Simulation summary

We ran HSE on Ta₄Co₃Ru₅Al₄ (space group P4̄3m, no. 215) and found that its computed electronic band gap is 0.00 eV. When the (100) surface of La₄CoBi₂ (space group I4/mmm, no. 139) (7.4 Å film) is calculated with r²SCAN, the mean density of states in a window of roughly ±0.2 eV centred on EF is 0.905 states/eV per atom. When MnGaAl2 (space group I4/mmm) is calculated with PBEsol+DMFT, the largest paramagnetic-state d-shell local moment at long times is 1.954 Bohr magnetons and the largest instantaneous d-shell magnetic moment is 2.575 Bohr magnetons. We ran HLE17 on Sc3Hf2Ti3N8 (space group C2/m) and found that its mean density of states in a window of roughly ±0.4 eV centred on EF is 0.415 states/eV per atom.